DFT results

HISS predicts that carbon incorporated on the nitrogen sublattice (CN) in wurtzite AlN (P6₃mc) (net spin 1 μB at charge +4 and 0 μB at charge +3) (remark: it has rearranged away from the named sites; one charge is never the lowest (negative U); an unsure charge correction; such barriers missed their lab check, and real ones can be far lower) has a classical activation energy for hole capture at charge +3, from the CC diagram of 0.05 eV and a hole capture barrier from Marcus theory (initial charge state +3) of 0.04 eV.